[DD-PBE0 on HSE06 geometries] zinc-blende CSi, point defect N(i), +2 charge state in 3C, total spin 1/2, near-C_2v symmetry: sum of C atomic spin populations = 0.35 electrons, sum of N atomic spin populations = 0.47 electrons, sum of Si atomic spin populations = 0.18 electrons